Computed values

formula & space group & method & electron λ$_{mfp}$ (300 K, r2SCAN) [nm] \\
\hline
Lu$_5$Ge$_4$ & #64 & phonons alone in r2SCAN, at 300 K & 5.2 \\
Nb4Ru & R-3m & phonons alone in r2SCAN, at 300 K & 10.9 \\